Calculated properties

1. WGeSi [Cm], +3% uniaxial strain along [010], other dimensions held: AM05 computed band gap 0.00 eV
2. BaSrNiWO6 [F-43m], -1.6% uniaxial strain along [001]: r²SCAN computed band gap 2.34 eV